Calculated properties

[r2SCAN + SOC] orthorhombic lanthanum ditelluride in Pma2, No. 28, p-type carriers (remark: The undoped crystal's own electrons and holes change the coefficient by 10 μV/K or more up to 10²⁰ per cm³ at 300 K, up to 10²⁰ at 600 K and up to 10²⁰ at 900 K, and the second set's often at heavier doping and lower temperature too. Those values hang on the overlap, and on giving electrons and holes the same relaxation time. r2SCAN can close a real gap. HSE06 gives these bands no gap): Seebeck coefficient at 600 K (doping 1e+18 per cm³) = 75 μV/K, Seebeck coefficient at 600 K (doping 1e+19 per cm³) = 77 μV/K, Seebeck coefficient at 600 K (doping 1e+20 per cm³) = 88 μV/K, Seebeck coefficient at 600 K (doping 1e+21 per cm³) = 25 μV/K
[r2SCAN+U] orthorhombic SrLaNiO4 in Cmcm, No. 63: vibrational free energy (50 K) = 51 meV/atom, vibrational free energy (100 K) = 49 meV/atom, vibrational free energy (200 K) = 37 meV/atom, vibrational free energy (298 K) = 17 meV/atom, vibrational free energy (600 K) = -85 meV/atom, vibrational free energy (1000 K) = -277 meV/atom
[HSE06 + SOC] Cu2InGaTe2Se2 in C2, electrons: Seebeck coefficient at 900 K (doping 1e+18 per cm³) = -364 μV/K, Seebeck coefficient at 900 K (doping 1e+19 per cm³) = -192 μV/K, Seebeck coefficient at 900 K (doping 1e+20 per cm³) = -109 μV/K
[r²SCAN] hexagonal SrBe3O4 in P-62c, No. 190: largest shear thickness coupling k2 = 0.1 %, largest clamped film e31f = 0.12 C/m², largest harvesting figure = 0.19 GPa
[r2SCAN+U] monoclinic ScV(PO4)2 in C2/m, No. 12: rms displacement at 298 K (Sc, a) = 0.071 Å, rms displacement at 298 K (Sc, b) = 0.086 Å, rms displacement at 298 K (Sc, c) = 0.065 Å, rms displacement at 298 K (V, a) = 0.065 Å, rms displacement at 298 K (V, b) = 0.069 Å, rms displacement at 298 K (V, c) = 0.059 Å
[r²SCAN] MnP-type nickel germanide: electron phonon coupling lambda = 0.22, three lowest branches share of lambda = 24 %, superconducting temperature = 0.00 K, superconducting temperature anisotropic = 0.00 K, Sommerfeld coefficient with phonon enhancement = 1.6 mJ/(K² mol of formula units), states of both spins at Fermi level = 0.28 per eV per atom
[HSE06 + SOC] orthorhombic Li5NBr2 in Immm, No. 71, p-type carriers (remark: The holes are so heavy that they may hop rather than move in bands, which the calculation assumes): Seebeck coefficient at 600 K (doping 1e+18 per cm³) = 870 μV/K, Seebeck coefficient at 600 K (doping 1e+19 per cm³) = 672 μV/K, Seebeck coefficient at 600 K (doping 1e+20 per cm³) = 473 μV/K, Seebeck coefficient at 600 K (doping 1e+21 per cm³) = 275 μV/K
[r2SCAN+rVV10] monoclinic SnTeSe4 in C2/m, No. 12, temp. 600 K: median free path (heat carriers) = 19 nm, median speed (heat carriers) = 1.9 km/s, median lifetime (heat carriers) = 9.0 ps
[r²SCAN] monoclinic Ba4Te2SeS in P2/m, No. 10: band edge's slope at 300 K (valence edge at a fixed lattice) = 0.35 meV/K, band edge's zero point shift (valence edge at a fixed lattice) = 63 meV, band edge's shift at 300 K (valence edge at a fixed lattice) = 141 meV
[r2SCAN+rVV10] orthorhombic AlBS3 in Cmc21, No. 36: rms displacement along one axis at 298 K (Al) = 0.085 Å, rms displacement along one axis at 298 K (B) = 0.086 Å, rms displacement along one axis at 298 K (S) = 0.082 Å
[r²SCAN] Na2MgCl4 in Pbam, at 300 K: median free path (heat carriers) = 3.9 nm, median speed (heat carriers) = 2.3 km/s, median lifetime (heat carriers) = 1.8 ps
[r2SCAN+U] CuCo2O4 in Imma, at 300 K: lattice thermal conductivity (a) = 45 W/(m K), lattice thermal conductivity (b) = 42 W/(m K), lattice thermal conductivity (c) = 40 W/(m K)